r2SCAN+rVV10 predicts that monoclinic Mo13Ti3 (C2/m) has a mean atomic volume of 15.5 A^3/atom. r²SCAN predicts that tetragonal Fe5Ge2B (301) (I4/mcm) has a specific surface energy of 1.46 J/m². Boltzmann equation in the hybrid HSE06 gives triclinic copper metavanadate (P-1) a wave-like tunneling fraction of κL at 300 K from the Boltzmann transport equation with HSE06 of 10.24 % and a mean relative phonon linewidth at 300 K (HSE06) of 3.2 %. r2SCAN+rVV10 gives tetragonal HgCuAgSiS4 (100) (I-4) a specific surface energy of 0.60 J/m².